Simulation summary

Crystal & Space group & Theory & Remark & Result \\
\hline
ordered Mn$_2$Ga$_{0.5}$Al$_{0.5}$P$_2$ & C2/m, No. 12 & WC & - & density of states within about 0.2 eV of the Fermi level 0.864 states/eV per atom; spin polarisation near the Fermi level -31.52 %; largest spin moment on one atom 0.474 μB \\
FeRu & Pm$\bar{3}$m, No. 221 & AM05 & - & formation energy 0.23 eV/atom \\
AgCo3 & Pm-3m & r2SCAN & doubtful: it includes the strain energy of another functional's geometry & formation energy 0.30 eV/atom \\
zinc aluminate spinel & Fd$\bar{3}$m, No. 227 & HSE06 & - & calculated smallest direct gap 5.681 eV \\